Simulation summary

Calculations on Al(N(CH3)2)Cl2 adsorbed on Al/Cu-terminated η2-CuAl(001) (axes b < c < a) with detailed balance with unit sticking on r2SCAN+rVV10//rev-vdW-DF2 (remark: the same calculation in rev-vdW-DF2 missed its lab check on binding energies) yield a common logarithm of the desorption rate coefficient k$_{des}$ in s⁻¹ at 200 °C of -11.5, a common logarithm of the desorption rate coefficient k$_{des}$ in s⁻¹ at 300 °C of -6.3 and a common logarithm of the desorption rate coefficient k$_{des}$ in s⁻¹ at 400 °C of -2.7.
Calculations on the reaction NH3(g) + CH3* → NH2* + CH4(g) (exchange with a surface group; the molecule's H atom bonds to the surface group's C atom, and the rest of the molecule stays on the surface) at a surface Ga atom on clean GaN(10-10) apart from one In atom occupying the nearest like top-layer site not bonded to the site (a neighbouring N bears H, 1.32 nm² cell) with transition-state theory on HSE06-D3(BJ)//r2SCAN+rVV10 (remark: not checked against measurements; a higher saddle may lie on the way; the barrier may be largely the molecule's release from another site; the saddle may be that of another motion) yield a log10 r (r in s⁻¹ per free site), from the gas phase at 1 Torr and 700 °C of 3.1, a log10 r (r in s⁻¹ per free site), from the gas phase at 1 Torr and 900 °C of 3.2, a log10 r (r in s⁻¹ per free site), from the gas phase at 1 Torr and 1100 °C of 3.3, a common logarithm of the rate constant in s⁻¹ for the adsorbed reactant to cross the barrier at 700 °C of 6.6, a common logarithm of the rate constant in s⁻¹ for the adsorbed reactant to cross the barrier at 900 °C of 8.0 and a common logarithm of the rate constant in s⁻¹ for the adsorbed reactant to cross the barrier at 1100 °C of 8.9.
With B3LYP-D4/C-PCM, we obtain for the aqueous cleavage of the Si-C bond of Si(OSiH3)2(OH)-CH3 (a cluster model of a low-k organosilicate) by water (helped by NH3) (3 further explicit waters, etchant at 1 mol/L, associative path) (remark: this method missed its lab check) a G(top) − G(bottom) at 25 °C for the two points that set the ωB97M-V barrier of 181.0 kJ/mol.
Calculations on a C atom (in C7H9Mn; bonded to 3 C and Mn) of the adsorbed product of the step O-H* + Mn(EtCp)2 → O-Mn(EtCp)* + EtCpH on OH-terminated α-cristobalite SiO$_2$(101) bearing 4.9 single Si–OH groups per square nanometer (coverage 0.61 per nm²) with HSE06 ΔSCF on r2SCAN+rVV10 geometries (remark: its lab check passed, but had no case like this; the product may have lower forms) yield a C 1s binding energy (referenced to the vacuum level of the adsorbate-free surface, calibrated to one measured line) of 289.60 eV.
With DFT (r2SCAN), we obtain for an O atom (bonded to 1 In and 2 Ga; 2.74 Å from the defect) at an O vacancy with one H 2.4 Å away (charge -1; as H on metal; the missing O was bonded to 1 Ga and 2 Zn; the metals nearest to the vacant site are Zn at 1.5 Å, Ga at 1.6 Å, Zn at 1.6 Å, Zn at 3.5 Å and Ga at 3.6 Å) in InGaZnO$_4$ in a low-density amorphous state at 5.24 g/cm³ (remark: not checked against measurements; a learned potential made the glass; metals trap two of the electrons, and in HSE06 such forms are almost never as stable as charge +1; without the cell's charged background, about 0.2 eV higher per unit of positive charge; with the core hole its sign may differ) an initial-state O 1s core-level shift (CLS) from the mean O binding energy in the defect-free film of -0.78 eV and an initial-state chemical shift of the O 1s XPS binding energy from the same atom's defect-free value of -0.20 eV.
Calculations on polar orthorhombic (Pca21) Hf$_{0.5}$Zr$_{0.5}$O$_2$ with Ce on 12.5% of the cation sites ((001) film at 0% biaxial strain, one quasi-random Hf14Zr14Ce4O64 cell, lowest unconstrained path found for polarization reversal in 32 formula units) with DFT (LDA) (remark: not checked against measurements) yield a transition-state energy for polarization switching, relative to the initial polar state of 28.1 meV per formula unit.
Calculations on the wet-etch step in which OH⁻ breaks the Ge-O bond of GeH$_3$-OH in water (3 further explicit waters, etchant at 1 mol/L, associative path) with r2SCAN-D4/SMD//B3LYP-D4 (remark: this method missed its lab check) yield a Gibbs energy of activation at 25 °C taken as the largest increase from the reactants or any preceding minimum of 32.6 kJ/mol and a log₁₀(k$_{TST}$/s⁻¹) per bond (25 °C, [etchant] = 1 M) of 7.1.
With RPBE on r2SCAN geometries, we obtain for Cr solute in IrSi in No. 62 (rich limits set by the pure elements or spontaneous vacancies, ignoring other compounds) (remark: the same calculation in r2SCAN missed its lab check) an activation energy for Ir-vacancy-mediated diffusion at equilibrium under Ir-rich conditions, referenced to the most stable site of 4.35 eV and a Si-rich equilibrium activation enthalpy of diffusion via V_Ir, with its most stable site as the zero of energy of 3.02 eV.
With HSE06 on r2SCAN geometries, we obtain for an O atom (bonded to 1 In and 3 Zn; 3.52 Å from the defect) at an O vacancy with one H 4.1 Å away (charge -1; as H on metal; the missing O was bonded to 1 In and 3 Zn; the metals nearest to the vacant site are In at 1.4 Å, Zn at 1.8 Å, Zn at 2.1 Å, Zn at 2.7 Å and Zn at 3.3 Å) in In-Zn-O in the amorphous phase (In:Zn at. ratio 1:3) (remark: such values missed their lab check; a learned potential made the glass; it may ionize in a larger cell; metals trap two of the electrons, and in HSE06 such forms are almost never as stable as charge +1; the sign means little, as η is near 1) an electric quadrupole coupling constant C_Q of the O-17 nucleus of -2.48 MHz.
Calculations on the point defect Re$_\text{Hf}$ in ordered Hf$_{0.5}$Zr$_{0.5}$O$_2$ in No. 4 (an ordered alloy) with DFT (r2SCAN) (remark: the spin is unsure) yield a number of singly occupied orbitals in the +3 charge state of 0.0, a number of singly occupied orbitals in the +2 charge state of 1, a number of singly occupied orbitals in the +1 charge state of 2, a number of singly occupied orbitals in the 0 charge state of 3, a number of singly occupied orbitals in the -1 charge state of 2 and a number of singly occupied orbitals in the -3 charge state of 0.0.
Calculations on a shorted capacitor of polar (Pca21) Hf0.5Zr0.5O2 (001) between Mo(110) electrodes (8 cation planes thick, ordered alloy, bcc Mo strained to fit the film, abrupt single-domain model, polarization counted from cubic fluorite, with 1/2 F added for each outermost cation at its top interface, polarized toward the top interface) with RPBE on r2SCAN+rVV10 geometries (remark: not checked against measurements) yield a normal component of the electric field within the film (negative if directed against the polarisation) of 1.5 MV/cm.
Calculations on the gas-phase reaction SiCl(CH$_3$)(NH$_2$)$_2$ + NH$_3$ → SiCl(NH$_2$)$_3$ + CH$_4$ with PW6B95-D3(BJ)//ωB97X-D3(BJ) yield an enthalpy change of the reaction at 298 K of -66.7 kJ/mol.